DFT results

* Ag1 Ba1 F1 Po1 in P4/nmm, No. 129, start: HSE06: G0W0@HSE06 (with r²SCAN's spin-orbit coupling added) least direct gap by G0W0 from HSE06 with spin-orbit coupling 1.53 eV, excess of the least direct gap over the band gap by G0W0 from HSE06 with spin-orbit coupling 0.00 eV
* LiTaO2 in P63/mmc, start: HSE06: G0W0@HSE06 (with r²SCAN's spin-orbit coupling added) least direct gap by G0W0 from HSE06 with spin-orbit coupling 2.81 eV, excess of the least direct gap over the band gap by G0W0 from HSE06 with spin-orbit coupling 0.00 eV
* HgMo2Te4 in R-3m, start: HSE06: G0W0@HSE06 (with r²SCAN's spin-orbit coupling added) least direct gap by G0W0 from HSE06 with spin-orbit coupling 1.33 eV, excess of the least direct gap over the band gap by G0W0 from HSE06 with spin-orbit coupling 0.10 eV
* As2 O6 Pb1 in P-31m, No. 162, start: HSE06: G0W0@HSE06 (with r²SCAN's spin-orbit coupling added) least direct gap by G0W0 from HSE06 with spin-orbit coupling 5.32 eV, excess of the least direct gap over the band gap by G0W0 from HSE06 with spin-orbit coupling 0.43 eV
* Li2PdBr4 (lithium tetrabromopalladate(II)) in Cmce, No. 64, start: HSE06: G0W0@HSE06 (with r²SCAN's spin-orbit coupling added) least direct gap by G0W0 from HSE06 with spin-orbit coupling 2.78 eV, excess of the least direct gap over the band gap by G0W0 from HSE06 with spin-orbit coupling 0.00 eV
* zinc-blende cadmium sulphide in F-43m, No. 216, start: HSE06: G0W0@HSE06 (with r²SCAN's spin-orbit coupling added) least direct gap by G0W0 from HSE06 with spin-orbit coupling 2.61 eV, excess of the least direct gap over the band gap by G0W0 from HSE06 with spin-orbit coupling 0.00 eV